Calculations on AlRu₂Mn (space group I4/mmm, No. 139) with PET-OMat-S (machine-learned potential) yield a volume of 13.2 Å³/atom.